RPBE on rescaled r2SCAN geometries run on TaN in Fm-3m, freestanding [110]-oriented nanowire, 1.02 nm in diameter,, 24 atoms per repeat, as Ta12N12, 300 K, current along the wire (remark: not checked against measurements) finished: ballistic quantum conductance at ΔEF = -0.2 eV = 5.62 G₀, ballistic quantum conductance at ΔEF = -0.1 eV = 4.78 G₀, ballistic quantum conductance at ΔEF = +0.1 eV = 4.99 G₀, ballistic quantum conductance at ΔEF = +0.2 eV = 5.91 G₀
LC-ωPBE-D3(BJ)/SMD//B3LYP-D4 run on SiGe etching by aqueous OH⁻ plus N(CH₃)₄⁺ (cluster Ge(OH)₃-SiH₃, Ge-Si bond broken), 3 further explicit waters, etchant at 1 mol/L, its parts already together, associative path (remark: this method missed its lab check; ωB97M-V's barriers for Ge and SiGe are far above those from measured etch rates) finished: ΔG‡ at 25 °C (maximum rise in G from the reactants or any prior minimum) = 94.5 kJ mol⁻¹, log10(k_Eyring/s⁻¹) per bond at 25 °C with 1 mol/L pre-associated etchant = -3.8